DFT results

cubic TlAgY2 (Fm-3m, No. 225), (110)-oriented surface | r2SCAN | DFT-r2SCAN H2O adsorption energy: -1.14 eV | DFT-r2SCAN NH3 adsorption energy: -1.13 eV | E_ads(H2O) − E_ads(NH3) (r2SCAN): -0.014 eV
rhombohedral ordered W0.875Mo0.125 (R-3m, No. 166) | r2SCAN | DFT-r2SCAN H2O adsorption energy: -0.67 eV | DFT-r2SCAN NH3 adsorption energy: -1.09 eV | E_ads(H2O) − E_ads(NH3) (r2SCAN): 0.422 eV
B2 nickel monosilicide (Pm-3m, No. 221) | r2SCAN | DFT-r2SCAN H2O adsorption energy: -0.19 eV
FeCo3 (Pm-3m), (111) surface | r2SCAN | DFT-r2SCAN H2O adsorption energy: -0.65 eV | DFT-r2SCAN NH3 adsorption energy: -1.09 eV | E_ads(H2O) − E_ads(NH3) (r2SCAN): 0.442 eV
HfMoN (P4/nmm), (001) surface | r2SCAN | DFT-r2SCAN H2O adsorption energy: -0.70 eV | DFT-r2SCAN NH3 adsorption energy: -0.83 eV | E_ads(H2O) − E_ads(NH3) (r2SCAN): 0.134 eV
Hf2AgCd (P4mm), (001) surface | r2SCAN | DFT-r2SCAN H2O adsorption energy: -0.31 eV | DFT-r2SCAN NH3 adsorption energy: -0.45 eV | E_ads(H2O) − E_ads(NH3) (r2SCAN): 0.136 eV
hexagonal Ru3W (P63/mmc, No. 194), (0001)-oriented surface | r2SCAN | DFT-r2SCAN H2O adsorption energy: -0.65 eV | DFT-r2SCAN NH3 adsorption energy: -1.05 eV | E_ads(H2O) − E_ads(NH3) (r2SCAN): 0.402 eV
monoclinic Al2GaAg8 (C2/m, No. 12) | r2SCAN | DFT-r2SCAN H2O adsorption energy: -0.45 eV | DFT-r2SCAN NH3 adsorption energy: -0.68 eV | E_ads(H2O) − E_ads(NH3) (r2SCAN): 0.23 eV
orthorhombic WTiB (Cmcm, No. 63) | r2SCAN | DFT-r2SCAN H2O adsorption energy: -0.90 eV | DFT-r2SCAN NH3 adsorption energy: -1.19 eV | E_ads(H2O) − E_ads(NH3) (r2SCAN): 0.296 eV
orthorhombic Ag5PtLa6 (Cmmm, No. 65), (010)-oriented surface | r2SCAN | DFT-r2SCAN H2O adsorption energy: -0.77 eV | DFT-r2SCAN NH3 adsorption energy: -0.77 eV | E_ads(H2O) − E_ads(NH3) (r2SCAN): -0.008 eV
orthorhombic nickel orthotitanate (Cmmm, No. 65), (201)-oriented surface, slab: large | r2SCAN | DFT-r2SCAN H2O adsorption energy: -0.80 eV | DFT-r2SCAN NH3 adsorption energy: -1.08 eV | E_ads(H2O) − E_ads(NH3) (r2SCAN): 0.277 eV
orthorhombic InRu5U2 (Pbam, No. 55), (041)-oriented surface | r2SCAN | DFT-r2SCAN H2O adsorption energy: -0.71 eV | DFT-r2SCAN NH3 adsorption energy: -0.90 eV | E_ads(H2O) − E_ads(NH3) (r2SCAN): 0.192 eV